DFT results

According to r2SCAN, tetragonal Al4Co3Ru (P4/mmm) has an interband ε2 (0.5 eV) of 50, an interband ε2 (0.75 eV) of 30, an interband ε2 (1 eV) of 27, an interband ε2 (1.25 eV) of 22, an interband ε2 (1.5 eV) of 19 and an interband ε2 (2 eV) of 16.
At the r2SCAN level, hexagonal AsMo (P-6m2) shows an interband ε2 (0.5 eV) of 4.2, an interband ε2 (0.75 eV) of 9.7, an interband ε2 (1 eV) of 9.7, an interband ε2 (1.25 eV) of 10, an interband ε2 (1.5 eV) of 13 and an interband ε2 (2 eV) of 16.
According to r2SCAN, orthorhombic Au6Mg5Zn (Immm) has an interband ε2 (0.5 eV) of 63, an interband ε2 (0.75 eV) of 25, an interband ε2 (1 eV) of 20, an interband ε2 (1.25 eV) of 22, an interband ε2 (1.5 eV) of 31 and an interband ε2 (2 eV) of 15.
At the r2SCAN level, cubic GeMo (P2_13) shows an interband ε2 (0.5 eV) of 91, an interband ε2 (0.75 eV) of 43, an interband ε2 (1 eV) of 30, an interband ε2 (1.25 eV) of 16, an interband ε2 (1.5 eV) of 13 and an interband ε2 (2 eV) of 14.